At the r2SCAN with spin–orbit coupling level, IrPd8Pt2 in C2/m shows a magnetocrystalline anisotropy constant of 5.08 MJ/m³, a MCA energy of 5.2 meV per magnetic atom, an anisotropy field Ba of 44 T, a κ (magnetic hardness) of 8.63, an upper limit of the energy product of 17 kJ/m³ and a spin magnetisation of 0.29 T.
At the r2SCAN with spin–orbit coupling level, KMn2O4 in P-1 shows a magnetocrystalline anisotropy constant of 0.80 MJ/m³ and a MCA energy of 0.23 meV per magnetic atom.